FeSi2 in P4/mmm, Ti substituting for Si, 1 in 16; r2SCAN+SOC; density of states within about 0.4 eV of the Fermi energy 0.398 states/eV per atom
ordered Ge0.125Si0.875 in Pmma, Si_Ge^× defect, 32-atom cell, Si-rich growth conditions; PET-MAD-S 1.6 (machine-learned potential); E_f 0.00 eV
Au3In4Sb2 in P3m1; DFT-r2SCAN; density of states within about 0.4 eV of the Fermi energy 0.328 states/eV per atom
ordered Mg0.2Cd0.8O (110) in I4/mmm, 4.6 Å thin film; SevenNet-0 (machine-learned potential); specific surface energy 0.51 J/m^2
Au6Si in P4/mmm, neutral Au vacancy (site 2 of 3), 28-atom cell; DFT-r2SCAN; density of states within about 0.4 eV of the Fermi energy 0.311 states/eV per atom
Ga4Rh (101) in P-421c, 7.9 Å thin film; DFT-r2SCAN; E_vac − EF 3.95 eV
Ca2Mg6Y in P6/mmm, (10-10) surface, 7.9 Å film; DFT-r2SCAN; specific surface energy 0.73 J/m^2
Cu2FeSnS4 in I-42m, Zn substituting for Cu, 1 in 8; BEEF-vdW (remark: not the ground state); net magnetic moment of the simulation cell (spin only) 15.01 Bohr magnetons; largest local magnetic moment (spin contribution) 3.080 Bohr magnetons
ZnCu2PdY4, film with its surfaces parallel to the (11-20) planes, approximately 7 Å thick, {110} in cubic notation; DFT-HSE06; E_vac − EF 3.27 eV
Mg3WO6 in P21/c; PET-OMat-S+D3(BJ) (machine-learned potential); average volume per atom 10.4 Å3/atom
InGaP2 in P1, Si substituting for Ga (site 2 of 2), 1 in 8; SevenNet-l3i5+D3(BJ) (machine-learned potential); ΔE_sub 0.31 eV
NaKCsP (10-10) in P-3m1, 4.5 Å thin film; DFT-HSE06; theoretical band gap 0.24 eV
VMo8 in I4/mmm; DFT-PBEsol; single-crystal elastic constant C33 489.4 GPa; single-crystal elastic constant C44 103.1 GPa; polycrystalline Poisson's ratio ν (Hill average) 0.302; longitudinal acoustic velocity (polycrystalline average) 6.607 km s⁻¹; vt (polycrystal) 3.517 km s⁻¹; Debye temperature ΘD from the average sound velocity 473.8 K
Nb4Ta2C3N3 in P-3m1, V_Nb^× defect (site 1 of 2), 48-site supercell, all Δμ = 0 relative to the elemental phases; MACE-MPA-0 (machine-learned potential); E_f 2.51 eV
ScIn3Cr2O12 in Amm2; DFT-PBEsol; E_form -1.92 eV/atom
Ta6TiZr3Si8 in P1; HSE12s; average volume per atom 16.1 Å3/atom
InSb2AlAs4 in I-4; PBEsol+D3(BJ); density of states within about 0.4 eV of the Fermi energy 0.464 states/eV per atom
Ga3Ba2Si in Fmmm; DFT-PBEsol; density of states within about 0.4 eV of the Fermi energy 0.524 states/eV per atom
Bi2AgSe3Cl in P21/m, S_Cl defect, sublattice concentration 1/4; optB86b-vdW (remark: doubtful: it includes the strain energy of another functional's geometry); ΔE_sub 1.77 eV
SnTe3 (100) in P4/nmm, 8.8 Å thin film; DFT (LDA); E_vac − EF 4.72 eV
ordered AlP0.8Sb0.2 (100) in I-4, 4.4 Å thin film; BLYP+D3; valence band maximum below the vacuum level 4.61 eV
Ti3Pt in Pm-3n, In substituting for Ti, 1 in 24; DFT-PBEsol; ΔE_sub 0.60 eV
InCoTiS3 in P21/m; DFT-HSE06 (remark: doubtful: the cell isn't fully relaxed); density of states within about 0.4 eV of the Fermi energy 0.031 states/eV per atom; degree of spin polarisation around EF -81.77 %; largest local magnetic moment (spin contribution) 2.048 Bohr magnetons
Zn2CoTi3 in P4/mmm; PBEsol+SOC; density of states within about 0.4 eV of the Fermi energy 0.975 states/eV per atom